Zr-site Al complexed with Zr-site Y in monoclinic zirconium(IV) oxide (charge -1, spin 1/2, about C1 symmetry, nucleus: Zr with 7 O at 2.03 to 2.35 Å, 2.17 Å from the atom with the most spin) was studied in PBEsol on HSE06 geometries (remark: this charge is never the stable one; the isotropic part is numerically unsure by about 3 MHz; the isotropic part lacks core polarization), where its ⁹¹Zr Fermi contact term A_iso equals 8.33 MHz.